Calculated properties

Experimentally, unstrained Pd (Fm-3m) has a resistivity of 10.8 μΩ cm (bulk value). Experimentally, unstrained Pd (fcc, Fm-3m) has a resistivity of 10.8 μΩ cm (273 K). We ran DFT (r2SCAN) on Pd (Fm-3m) (+2.4% uniaxial strain along [001], other dimensions held) and found that its basal-plane ρ_e-ph at 300 K is 10.90 uOhm cm, its ρ_ph(300 K) along c is 10.69 uOhm cm, its dimensionless electron–phonon coupling λ_el-ph is 0.429 and its electron MFP at 300 K is 7.101 nm.